DFT results

ZnSb₂ (zinc antimonide) (Pna2₁), (201) surface
functional: r2SCAN meta-GGA
E_surf: 0.46 J/m2

AcAlO₃ (actinium aluminum oxide) (Pm3̄m), (110) surface
functional: r2SCAN meta-GGA
E_surf: 1.67 J/m2

Hf₃C (hafnium carbide) (Immm), (103) surface
functional: r2SCAN+rVV10
E_surf: 2.19 J/m2

HfZr₂TiO₈ (hafnium zirconium titanium oxide) (P1̄), (11̄0) surface
functional: r2SCAN meta-GGA
E_surf: 1.30 J/m2

U-Ni compound UNi₃ (P6₃/mmc), (0001) surface
functional: r2SCAN meta-GGA
E_surf: 1.49 J/m2

gallium(III) phosphide (Cm), (100) surface
functional: r2SCAN meta-GGA
E_surf: 0.60 J/m2
experiment: GaP (F-43m): surface energy = 2.6 J/m² (single crystal, (100) face, indentation bend fracture)

B6 O12 W1 (R3̄), (022̄1) surface
functional: r2SCAN meta-GGA
E_surf: 0.41 J/m2

Cd₂ZnBe₇Te₁₀ (cadmium zinc beryllium telluride) (P4̄m2), (100) surface
functional: r2SCAN+rVV10
E_surf: 0.48 J/m2

B3 Cu1 S3 Se1 (C2/m), (001) surface
functional: r2SCAN meta-GGA
remark: may be polar
E_surf: 0.48 J/m2

Ag2 Ba1 Ge1 S4 (I4̄2m), (001) surface
functional: r2SCAN meta-GGA
E_surf: 0.35 J/m2

Ba1 Ga2 Ge15 In6 Sr3 (R3), (21̄1̄3) surface
functional: r2SCAN meta-GGA
remark: perhaps lowered by a distortion
E_surf: 0.71 J/m2

CaHf3S6 (C2/m), (10-1) surface
functional: r2SCAN+rVV10
E_surf: 0.67 J/m2

Sc₂Os₃Ge (scandium osmium germanide) (R3̄m), (0001) surface, a different cut
functional: r2SCAN meta-GGA
E_surf: 1.61 J/m2

Gd-Mn-Ni-Cu compound Gd₂Mn₂Ni₅Cu₃ (Cmcm), (130) surface
functional: r2SCAN meta-GGA
E_surf: 1.79 J/m2

LiSrB₂ (lithium strontium boride) (I4/mmm), (001) surface
functional: r2SCAN+rVV10
E_surf: 0.53 J/m2

Hf3CN (R-3), (01-12) surface
functional: r2SCAN meta-GGA
E_surf: 2.14 J/m2